Computed values

MgSc$_2$B$_6$ (P6/mmm), (10$\bar{1}$0) face, 14.0 Å film by HSEsol -> theoretical band gap 0.00 eV
PdNb$_2$Te$_6$ (C2/m) by HSE06+D3(BJ) -> theoretical band gap 0.00 eV
Y$_2$Rh$_2$Zn (C2/c) by HSE12s -> theoretical band gap 0.00 eV
Zr$_4$VIrGa$_2$ (I4/mmm) by DFT-HSE06 -> theoretical band gap 0.00 eV
ScIn$_2$GaN$_4$ (Cm), (010) face, 8.0 Å film by DFT-HSE06 (remark: doubtful: the k-mesh, or the interpolation on it, may be too coarse) -> theoretical band gap 0.25 eV
IrNi$_2$Sb$_6$ (P$\bar{3}$1m) by r²SCAN+rVV10 -> theoretical band gap 0.00 eV
W$_4$MoS$_7$Se$_3$ (Cm), freestanding sheet, 1 layer by DFT (LDA) -> theoretical band gap 1.71 eV
Li$_2$Al$_2$SeTe$_3$ (C2) by TASK -> theoretical band gap 3.74 eV
Sr$_4$SnP (P4/mmm), (101) face, 17.4 Å film by HSE12 -> theoretical band gap 0.00 eV
MoPt (P4/mmm), (101) face, 4.5 Å film by DFT (LDA) -> theoretical band gap 0.00 eV
TaAl6 (I4/mmm), (101) surface, 8.4 Å film by DFT (LDA) -> theoretical band gap 0.00 eV
InGa$_2$Te$_3$ (Cm), freestanding sheet, 1 layer by HSEsol+SOC -> theoretical band gap 1.97 eV
PtPd$_4$Ni$_4$ (I4/mmm), (100) face, 8.0 Å film by DFT-HSE06 -> theoretical band gap 0.00 eV
YW$_4$Cu$_3$O$_{12}$ (Im$\bar{3}$) by DFT-r2SCAN -> theoretical band gap 0.00 eV
FeCuO$_3$ (R$\bar{3}$), (0001) face, 4.5 Å film by DFT-PBEsol (remark: not the ground state) -> theoretical band gap 0.00 eV
MgCu$_2$SnSe$_4$ (Pmn2$_1$) by HISS+SOC -> theoretical band gap 1.39 eV